Task: estimate the r2SCAN result for Al-terminated L12 Al3Sc(100) with one adsorbed Cl atom per cell (134 Å² surface cell).
Answer: average Al–Cl bond length between deposited atoms and the substrate 2.40 Å

Q: What does r2SCAN give for CsCl-type RhAl(110) + 4.0 Cl/nm² (random deposition, annealed) (mean of 2 samples, 100 Å² surface cell)?
A: The average Al–Cl bond length between deposited atoms and the substrate is 2.30 Å and the average Rh–Cl bond length between deposited atoms and the substrate is 2.63 Å.

Q: What does r2SCAN give for L12 Al3Lu(111) with one adsorbed Cl atom per cell (120 Å² surface cell)?
A: The average Al–Cl bond length between deposited atoms and the substrate is 2.41 Å and the average Lu–Cl bond length between deposited atoms and the substrate is 2.59 Å.

Task: estimate the r2SCAN result for CsCl-structured RuAl(110) with 1 Cl adatom/cell (101 Å² surface cell).
Answer: average Al–Cl bond length between deposited atoms and the substrate 2.43 Å and average Ru–Cl bond length between deposited atoms and the substrate 2.46 Å